DFT results

Formula, Space group, Theory, Remark, Result
Ag2CdS2Se2Si, "Fmm2, no. 42", PBEsol, -, hole mass (harmonic mean over directions) 0.630 m_e; shear modulus (Hill average) 16.79 GPa; Young's modulus (Hill average) 46.25 GPa; Poisson's ratio (Hill average) 0.377; longitudinal speed of sound in a polycrystal 4.062 km/s
Al3HfIr3Mg3Ti2, "Imm2, no. 44", LAK, doubtful, hole mass (harmonic mean over directions) 0.725 m_e